First-principles data

r2SCAN meta-GGA gives a Zn atom (bonded to 3 O and 1 H; to 4 O without the defect; 1.66 Å from the defect) at an O vacancy holding one H (charge +1; as H on metal; the missing O was bonded to 1 Ga and 3 Zn; nearest metals Zn at 1.8 Å, Zn at 1.9 Å, Zn at 2.8 Å, Ga at 3.0 Å and Zn at 3.2 Å) in amorphous Ga-Zn oxide (Ga:Zn = 1:2) (remark: not checked against measurements; a learned potential made the glass; includes a lasting rearrangement of the glass; without the cell's charged background, about 0.2 eV higher per unit of positive charge; with the core hole its sign may differ) a Zn 1s binding energy shift in the initial-state approximation, relative to the Zn mean in the pristine film of 0.82 eV and a change in the atom's initial-state Zn 1s binding energy on introducing the defect of 0.52 eV.
r2SCAN meta-GGA gives a Zn atom (bonded to 4 O; 2.92 Å from the defect) at an O vacancy holding one H (charge +1; as H on metal; the missing O was bonded to 2 Ga and 1 Zn; nearest metals Ga at 1.8 Å, Zn at 2.1 Å, Ga at 2.8 Å, Zn at 2.9 Å and Ga at 3.2 Å) in amorphous Ga-Zn oxide (Ga:Zn = 1:1) (remark: not checked against measurements; a learned potential made the glass; without the cell's charged background, about 0.2 eV higher per unit of positive charge; with the core hole its sign may differ) a Zn 1s binding energy shift in the initial-state approximation, relative to the Zn mean in the pristine film of -0.36 eV and a change in the atom's initial-state Zn 1s binding energy on introducing the defect of -0.01 eV.
r2SCAN meta-GGA predicts that a Zn atom (bonded to 5 O; 3.89 Å from the defect) at interstitial H (charge -1; as H on metal; nearest metals In at 1.9 Å, In at 2.2 Å, In at 2.7 Å, In at 2.8 Å and Ga at 2.9 Å) in a-In–Ga–Zn–O with cation ratio In:Ga:Zn = 3:2:1 (remark: not checked against measurements; a learned potential made the glass; usually not the lowest form at this charge; without the cell's charged background, about 0.2 eV higher per unit of positive charge; with the core hole its sign may differ) has a Zn 1s binding energy shift in the initial-state approximation, relative to the Zn mean in the pristine film of -0.21 eV and a change in the atom's initial-state Zn 1s binding energy on introducing the defect of -0.38 eV.
r2SCAN meta-GGA gives a Zn atom (bonded to 5 O; 3.66 Å from the defect) at an O vacancy holding two H (charge 0; as two H on metals; the missing O was bonded to 2 In and 1 Zn; nearest metals Zn at 1.8 Å, In at 1.9 Å, In at 2.4 Å, In at 3.1 Å and Zn at 3.6 Å) in amorphous In-Zn mixed oxide with a molar In-to-Zn ratio of 1:2 (remark: not checked against measurements; a learned potential made the glass; with the core hole its sign may differ) a Zn 1s binding energy shift in the initial-state approximation, relative to the Zn mean in the pristine film of -0.12 eV and a change in the atom's initial-state Zn 1s binding energy on introducing the defect of 0.04 eV.
r2SCAN meta-GGA predicts that a Zn atom (bonded to 4 O; 3.92 Å from the defect) at interstitial H (charge -1; as H on metal; nearest metals In at 1.8 Å, Zn at 2.7 Å, In at 2.8 Å, Zn at 2.9 Å and Zn at 2.9 Å) in amorphous In-Zn mixed oxide with a molar In-to-Zn ratio of 1:5 (remark: not checked against measurements; a learned potential made the glass; usually not the lowest form at this charge; includes a lasting rearrangement of the glass; without the cell's charged background, about 0.2 eV higher per unit of positive charge; with the core hole its sign may differ) has a Zn 1s binding energy shift in the initial-state approximation, relative to the Zn mean in the pristine film of 0.06 eV and a change in the atom's initial-state Zn 1s binding energy on introducing the defect of -0.05 eV.
r2SCAN meta-GGA gives a Zn atom (bonded to 4 O; 2.69 Å from the defect) at an O vacancy holding one H (charge -1; as H on metal; the missing O was bonded to 2 In and 1 Ga; nearest metals In at 2.0 Å, In at 2.1 Å, Ga at 2.1 Å, Zn at 2.7 Å and Zn at 3.2 Å) in amorphous In-Ga-Zn oxide (In:Ga:Zn = 2:1:1) (remark: not checked against measurements; a learned potential made the glass; it may ionize in a larger cell; metals trap two of the electrons, and in HSE06 such forms are almost never as stable as charge +1; without the cell's charged background, about 0.2 eV higher per unit of positive charge; with the core hole its sign may differ) a Zn 1s binding energy shift in the initial-state approximation, relative to the Zn mean in the pristine film of -0.10 eV and a change in the atom's initial-state Zn 1s binding energy on introducing the defect of -0.09 eV.
r2SCAN meta-GGA predicts that a Zn atom (bonded to 4 O; 3.74 Å from the defect) at interstitial H (charge -1; as H on metal; nearest metals Zn at 1.7 Å, In at 1.9 Å, Zn at 2.2 Å, Zn at 3.3 Å and In at 3.5 Å) in a-In–Ga–Zn–O with cation ratio In:Ga:Zn = 5:1:6 (remark: not checked against measurements; a learned potential made the glass; usually not the lowest form at this charge; without the cell's charged background, about 0.2 eV higher per unit of positive charge; with the core hole its sign may differ) has a Zn 1s binding energy shift in the initial-state approximation, relative to the Zn mean in the pristine film of 0.03 eV and a change in the atom's initial-state Zn 1s binding energy on introducing the defect of 0.07 eV.
r2SCAN meta-GGA predicts that a Zn atom (bonded to 4 O; 3.93 Å from the defect) at an O vacancy holding one H (charge -1; as H on metal; the missing O was bonded to 2 In and 2 Zn; nearest metals In at 1.6 Å, In at 2.0 Å, Zn at 2.1 Å, Zn at 3.2 Å and Zn at 3.5 Å) in a-In–Ga–Zn–O with cation ratio In:Ga:Zn = 5:1:3 (remark: not checked against measurements; a learned potential made the glass; metals trap two of the electrons, and in HSE06 such forms are almost never as stable as charge +1; without the cell's charged background, about 0.2 eV higher per unit of positive charge; with the core hole its sign may differ) has a Zn 1s binding energy shift in the initial-state approximation, relative to the Zn mean in the pristine film of 0.16 eV and a change in the atom's initial-state Zn 1s binding energy on introducing the defect of -0.05 eV.
r2SCAN meta-GGA gives a Zn atom (bonded to 4 O; 3.21 Å from the defect) at an O vacancy holding one H (charge -1; as H on metal; the missing O was bonded to 1 In, 1 Ga and 1 Zn; nearest metals Ga at 1.7 Å, In at 2.2 Å, Zn at 2.4 Å, Zn at 3.1 Å and Zn at 3.2 Å) in a-In–Ga–Zn–O with cation ratio In:Ga:Zn = 1:1:2 (remark: not checked against measurements; a learned potential made the glass; it may ionize in a larger cell; metals trap two of the electrons, and in HSE06 such forms are almost never as stable as charge +1; without the cell's charged background, about 0.2 eV higher per unit of positive charge; with the core hole its sign may differ) a Zn 1s binding energy shift in the initial-state approximation, relative to the Zn mean in the pristine film of -0.44 eV and a change in the atom's initial-state Zn 1s binding energy on introducing the defect of -0.07 eV.
r2SCAN meta-GGA gives a Zn atom (bonded to 4 O; to 5 O without the defect; 3.30 Å from the defect) at interstitial H (charge +1; as a hydroxyl; nearest metals Ga at 2.3 Å, Ga at 2.6 Å, In at 2.8 Å, Zn at 2.9 Å and In at 3.0 Å) in a-InGaZnO4 obtained at a quenching rate of 3 K ps⁻¹ (remark: not checked against measurements; a learned potential made the glass; includes a lasting rearrangement of the glass; without the cell's charged background, about 0.2 eV higher per unit of positive charge; with the core hole its sign may differ) a Zn 1s binding energy shift in the initial-state approximation, relative to the Zn mean in the pristine film of -0.24 eV and a change in the atom's initial-state Zn 1s binding energy on introducing the defect of -0.23 eV.
r2SCAN meta-GGA gives a Zn atom (bonded to 4 O; 2.97 Å from the defect) at an O vacancy holding two H (charge 0; as two H on metals; the missing O was bonded to 2 In and 1 Zn; nearest metals Zn at 2.0 Å, In at 2.2 Å, In at 2.5 Å, Zn at 2.7 Å and In at 3.5 Å) in amorphous In-Zn mixed oxide with a molar In-to-Zn ratio of 5:1 (remark: not checked against measurements; a learned potential made the glass; includes a lasting rearrangement of the glass; with the core hole its sign may differ) a Zn 1s binding energy shift in the initial-state approximation, relative to the Zn mean in the pristine film of -0.14 eV and a change in the atom's initial-state Zn 1s binding energy on introducing the defect of -0.34 eV.
r2SCAN meta-GGA predicts that a Zn atom (bonded to 4 O; 3.39 Å from the defect) at an O vacancy (charge +2; the missing O was bonded to 1 Ga and 2 Zn; nearest metals Zn at 2.1 Å, Zn at 2.3 Å, Ga at 2.9 Å, Zn at 3.1 Å and Zn at 3.2 Å) in a-In–Ga–Zn–O with cation ratio In:Ga:Zn = 1:1:4 (remark: not checked against measurements; a learned potential made the glass; without the cell's charged background, about 0.2 eV higher per unit of positive charge; with the core hole its sign may differ) has a Zn 1s binding energy shift in the initial-state approximation, relative to the Zn mean in the pristine film of 0.16 eV and a change in the atom's initial-state Zn 1s binding energy on introducing the defect of 0.19 eV.
r2SCAN meta-GGA gives a Zn atom (bonded to 4 O; 3.98 Å from the defect) at an O vacancy (charge 0; the missing O was bonded to 4 In; nearest metals In at 2.0 Å, In at 2.1 Å, In at 2.2 Å, In at 2.6 Å and Ga at 3.5 Å) in a-In–Ga–Zn–O with cation ratio In:Ga:Zn = 3:1:2 (remark: not checked against measurements; a learned potential made the glass; includes a lasting rearrangement of the glass; with the core hole its sign may differ) a Zn 1s binding energy shift in the initial-state approximation, relative to the Zn mean in the pristine film of -0.17 eV and a change in the atom's initial-state Zn 1s binding energy on introducing the defect of 0.19 eV.
r2SCAN meta-GGA predicts that a Zn atom (bonded to 4 O; 2.28 Å from the defect) at interstitial H (charge +1; as a hydroxyl; nearest metals Zn at 2.3 Å, Ga at 2.5 Å, Zn at 2.5 Å, In at 2.7 Å and Ga at 2.9 Å) in a-In–Ga–Zn–O with cation ratio In:Ga:Zn = 2:1:2 (remark: not checked against measurements; a learned potential made the glass; without the cell's charged background, about 0.2 eV higher per unit of positive charge; with the core hole its sign may differ) has a Zn 1s binding energy shift in the initial-state approximation, relative to the Zn mean in the pristine film of -0.13 eV and a change in the atom's initial-state Zn 1s binding energy on introducing the defect of 0.02 eV.
r2SCAN meta-GGA gives a Zn atom (bonded to 3 O and 1 H; to 3 O without the defect; 1.73 Å from the defect) at interstitial H (charge -1; as H on metal; nearest metals Zn at 1.7 Å, Zn at 1.7 Å, Ga at 2.5 Å, Ga at 3.1 Å and Ga at 3.3 Å) in amorphous Ga-Zn mixed oxide with a molar Ga-to-Zn ratio of 2:1 (remark: not checked against measurements; a learned potential made the glass; usually not the lowest form at this charge; includes a lasting rearrangement of the glass; without the cell's charged background, about 0.2 eV higher per unit of positive charge; with the core hole its sign may differ) a Zn 1s binding energy shift in the initial-state approximation, relative to the Zn mean in the pristine film of 0.21 eV and a change in the atom's initial-state Zn 1s binding energy on introducing the defect of -0.56 eV.
r2SCAN meta-GGA gives a Zn atom (bonded to 5 O; to 4 O without the defect; 3.83 Å from the defect) at an O vacancy (charge +2; the missing O was bonded to 4 Zn; nearest metals Zn at 1.6 Å, Zn at 1.9 Å, Zn at 2.2 Å, Zn at 2.5 Å and Zn at 3.1 Å) in amorphous Ga-Zn mixed oxide with a molar Ga-to-Zn ratio of 1:5 (remark: not checked against measurements; a learned potential made the glass; includes a lasting rearrangement of the glass; without the cell's charged background, about 0.2 eV higher per unit of positive charge; with the core hole its sign may differ) a Zn 1s binding energy shift in the initial-state approximation, relative to the Zn mean in the pristine film of -0.10 eV and a change in the atom's initial-state Zn 1s binding energy on introducing the defect of 0.07 eV.